DFT results

Formula; Symmetry; System; Functional; Calculated E_gap [eV]; observed
ZrPtS₄; P2/m; ε_[001] = +1%, uniaxial; DFT-PBEsol; 0.5; -
TiTaO₄; P-4m2; fixed ScTaO₄ cell; rSCAN; 0.0; -
aluminum tantalate; Pc; -; DFT-HSE06; 4.9; -
W2MoSi6; C222; -1% uniaxial strain along [001]; DFT-HSE06; 0.3; -
GaAlSe3; C2/m; at 0.5 GPa; DFT-PBE; 0.2; -
Ru₃Ge; Pm-3m; -; DFT-PBEsol; 0.0; -
manganese selenide; R-3m; (11-20) plane strained biaxially by +2%, remaining dimensions unchanged; HSEsol; 2.1; unstrained MnSe (NaCl type, Fm-3m): band gap = 2.5 eV
K₂Bi₄S₇; C2/c; -; DFT-PBEsol; 1.1; -
TiGeSi; Fdd2; +1.5% strain along the [010] axis, no transverse cell relaxation; DFT-PBEsol; 0.0; -
Ba₂AsVO₆; P4/mmm; -; DFT-HSE06; 0.0; -
YScInN₃; P3m1; fixed YScGaN₃ cell; GW (G0W0@PBEsol); 2.0; -
ScGaO₃; R3c; ε_[0001] = -3%, uniaxial; GLLB-SC; 6.5; -
ScAl₂N₃; Cm; -; HSEsol; 4.7; -
LuH2Cl; P6/mmm; -; PBE0; 1.6; -
TaVCN; R3m; -; DFT-PBE; 0.0; -
gallium(II) sulfide; P6₃/mmc; wurtzite input cell; optB88-vdW; 0.0; GaS (phase not stated): band gap = 2.5 eV (indirect, bulk)